Simulation summary

We ran PBEsol on randomly distributed Ir_Co substitutional defects in CoSi<sub>2</sub> (space group Fm-3m) (defect-to-lattice-site ratio 2.9:100, corresponding to 9% of the cobalt positions) and found that its typical nearest-neighbour Ir–Ir separation is 3.85 Å, its typical separation of Ir from its nearest Co neighbour is 3.77 Å, its typical separation of Ir from its nearest Si neighbour is 2.42 Å, its typical nearest-neighbour Co–Co separation is 3.74 Å, its typical separation of Co from its nearest Si neighbour is 2.29 Å and its typical nearest-neighbour Si–Si separation is 2.60 Å.